First-principles data

When Ga<sub>3</sub>BNAs<sub>3</sub> [Cm, no. 8] is calculated with r²SCAN, the shortest distance between two atoms is 1.531 Å.

When AlPtTa [F-43m, no. 216] is calculated with EAM (force field), the volume is 19.0 Å³ per atom.